| Compound | Space group | Functional | Result |
|---|---|---|---|
| InMgKI4 | P21/m | r2SCAN+rVV10 | distance between the nearest magnesium and iodine atoms 2.71 Å; distance between the nearest indium and iodine atoms 3.46 Å; distance between the nearest potassium and iodine atoms 3.48 Å |
| Cr4CoAgSe8 | F-43m | r2SCAN meta-GGA | distance between the nearest cobalt and selenium atoms 2.42 Å; distance between the nearest chromium and selenium atoms 2.50 Å; distance between the nearest silver and selenium atoms 2.53 Å |
| Ag8SrTe6 | R-3 | r2SCAN+rVV10 | distance between the nearest silver and tellurium atoms 2.76 Å; distance between the nearest strontium and tellurium atoms 3.27 Å |
| Ni5CrO10B2 | Pmc21 | r2SCAN+U | distance between the nearest boron and oxygen atoms 1.37 Å; distance between the nearest nickel and oxygen atoms 1.93 Å; distance between the nearest chromium and oxygen atoms 1.94 Å |
| RhMg2Si3 | P63/mmc | r2SCAN meta-GGA | distance between the nearest rhodium and silicon atoms 2.36 Å; distance between the nearest magnesium and silicon atoms 2.72 Å; distance between the nearest magnesium and rhodium atoms 2.73 Å |
| Ru4Ta3Sc | Pmmm | r2SCAN meta-GGA | distance between the nearest tantalum and ruthenium atoms 2.68 Å; distance between the nearest scandium and ruthenium atoms 2.74 Å |
| Al8Zn2Cr | C2/m | r2SCAN meta-GGA | distance between the nearest zinc and aluminum atoms 2.73 Å; nearest-neighbour spacing d(Al–Al) 2.75 Å; distance between the nearest chromium and aluminum atoms 2.75 Å |
| Li3PO4 | Pnma | r2SCAN meta-GGA | distance between the nearest phosphorus and oxygen atoms 1.54 Å; distance between the nearest lithium and oxygen atoms 1.92 Å |
| PtPdMn2 | I4/mmm | r2SCAN meta-GGA | distance between the nearest manganese and palladium atoms 2.71 Å; distance between the nearest manganese and platinum atoms 2.71 Å |
| PtEuBr6 | C2/c | r2SCAN+rVV10 | distance between the nearest platinum and bromine atoms 2.48 Å; distance between the nearest europium and bromine atoms 3.05 Å |
| IrTa2S6 | C2/m | r2SCAN+rVV10 | distance between the nearest tantalum and sulfur atoms 2.36 Å; distance between the nearest iridium and sulfur atoms 2.40 Å |
| Hg3S2I2 | Imma | r2SCAN+rVV10 | distance between the nearest mercury and sulfur atoms 2.41 Å; distance between the nearest mercury and iodine atoms 3.03 Å |
| Zr6C2NSe3 | C2/m | r2SCAN meta-GGA | distance between the nearest zirconium and carbon atoms 2.32 Å; distance between the nearest zirconium and nitrogen atoms 2.33 Å; distance between the nearest zirconium and selenium atoms 2.81 Å |
| Cu2Pd5Nb | I4/mmm | r2SCAN meta-GGA | distance between the nearest palladium and copper atoms 2.61 Å; distance between the nearest niobium and palladium atoms 2.75 Å; nearest-neighbour spacing d(Pd–Pd) 2.75 Å |
| SrPdAu4 | F-43m | r2SCAN meta-GGA | nearest-neighbour spacing d(Au–Au) 2.76 Å; distance between the nearest palladium and gold atoms 3.25 Å; distance between the nearest strontium and gold atoms 3.25 Å |
| ZnZrMg | I4mm | r2SCAN meta-GGA | distance between the nearest magnesium and zinc atoms 2.83 Å; distance between the nearest zirconium and zinc atoms 2.87 Å |